Simulation summary

Q: What does DFT (LDA) give for Sr5As3H (P63/mcm) (remark: doubtful: it includes the strain energy of another functional's geometry)?
A: The ΔHf is -1.1 eV per atom.

Q: What does rev-vdW-DF2 give for Sn5CdO6 (P4mm)?
A: The ΔHf is -1.3 eV per atom.

Q: What does PBE+D3 give for NaCl-type HgTe?
A: The ΔHf is 0.0 eV per atom.
In experiments on HgTe (F-43m), the formation enthalpy is -33.89 kJ/mol.

Task: estimate the DFT (PBE) result for AgInSn (F-43m).
Answer: ΔHf 0.1 eV per atom

Q: What does LAK give for K2TaNbO6 (Amm2)?
A: The ΔHf is -3.0 eV per atom.

Task: estimate the DFT (r2SCAN) result for ZnCoNiO4 (Imma) (remark: doubtful: it includes the strain energy of another functional's geometry).
Answer: ΔHf -1.4 eV per atom

Q: What does DFT (PBEsol) give for Mn2Fe3 (Fmmm)?
A: The ΔHf is 0.1 eV per atom.

Q: What does PET-OMat-S (machine-learned potential) give for GaAl2P2As (P3m1)?
A: The ΔHf is -0.5 eV per atom.

Q: What does DFT (LDA) give for Hf3SSe5 (P3m1) (remark: doubtful: it includes the strain energy of another functional's geometry)?
A: The ΔHf is -1.4 eV per atom.

Q: What does PET-MAD-S 1.6 (machine-learned potential) give for Cs2SnAs2 (Ibam)?
A: The ΔHf is -0.6 eV per atom.

Task: estimate the DFT (LDA) result for CoNiGeSi (Pmn21).
Answer: ΔHf -0.5 eV per atom

Q: What does DFT (PBE) give for Ga5AlSb6 (Cm)?
A: The ΔHf is -0.1 eV per atom.